Simulation summary

GFN1-xTB (tight binding) predicts that tetragonal Ga8P2As4BiSb [I-42m] has an isotropic shear modulus μ (Hill approximation) of 25.28 GPa, an E_VRH of 65.77 GPa, a maximum zone-centre phonon frequency ω_max of the modelled cell of 291.9 cm^-1, an enthalpy of mixing ΔH_mix from the P-4m2 end members Ga4PAs2Sb and Ga4PAs2Bi of -2.167 meV per atom, a Poisson's ratio (Hill) of 0.301 and a longitudinal wave velocity of the polycrystalline aggregate of 4.189 km/s.